First-principles data

Formula	Symmetry	System	Method	V/N [Å^3/atom]
Zr₄AgCu	C2/m, no. 12	+2.25% uniaxial strain along [010]	PET-OMAD-S (machine-learned potential)	19.8
Y2ScGaN4	R-3m	-1.5% uniaxial strain along [1-100]	r2SCAN	12.5